Simulation summary

Within PBE, trigonal HfZrVN3 (P3m1) (remark: doubtful) is found to have an electronic DOS in a window of about ±0.4 eV centered on the Fermi energy of 0.547 states/eV per atom.
Within LDA, a sheet of ordered In0.5Ga0.5S (remark: doubtful) is found to have an E_vac − E_VBM of 6.3 eV.
orthorhombic TaMo2 (Fmmm) was studied in LAK (remark: doubtful: it includes the strain energy of another functional's geometry), where its formation energy per atom equals -0.1 eV/atom.
Within PBE, Ti2CoCu (P4/nmm) is found to have a net magnetic moment μ of 0.3 μ_B/atom.
orthorhombic Co2Pt2CuNi (Pmn21) (periodic 2/2 multilayer) was studied in EAM (force field), where its volume equals 12 Å³/atom.
Within HSE06, trigonal Pb2FeSe2Te (P3m1) is found to have a calculated Eg of 0.0 eV.
Within LDA, a sheet of GeBi2SeTe3 (bilayer, one layer rotated by 180°, Se over deeper-lying Te) (remark: doubtful) is found to have a vacuum work function of 4.4 eV.
orthorhombic YAlGe (Cmcm) was studied in PBE, where its formation energy per atom equals -0.7 eV/atom.
Within HSEsol, a sheet of SnO2 (two stacked monolayers, same orientation, oxygen above deeper-lying oxygen) is found to have a calculated min. direct gap of 4.103 eV.
Within PBE, monoclinic RuRhCoNi (Pm) (periodic 1/1 multilayer) (remark: doubtful: it includes the strain energy of another functional's geometry) is found to have a formation energy per atom of 0.1 eV/atom.
CdHgZn2Se2Te2 (Pmm2) (2 + 2 superlattice) was studied in PBEsol, where its formation energy per atom equals -0.4 eV/atom.
Within PBEsol, Al4N2PAs (Pm) is found to have a D_calc of 3.256 g cm⁻³, a nearest-neighbor distance averaged over all atoms of 2.035 Å, a lattice parameter a of 5.854 Å, a cell length b of 3.475 Å, a c lattice constant of 6.063 Å and a lattice parameter β (conventional cell) of 90.04 deg.